Calculations on CsH2RbS2 (I4/m) with PBEsol, with HSE06's band energies yield an electron mobility along the c axis of a tetragonal, trigonal or hexagonal crystal of 45 cm² V⁻¹ s⁻¹.